First-principles data

the reaction Rh(hfac)(CO)* → Rh(hfac)* + CO* on Rh(211) (hfac: hexafluoroacetylacetonate) was studied in RPBE//rev-vdW-DF2, where its barrier height from the adsorbed reactant to the transition state equals 0.09 eV.